{"formula": "In4N3P", "sg": "P3m1", "xc": "r2SCAN-L", "density of states within about 0.4 eV of the Fermi level [states/eV per atom]": 0.079}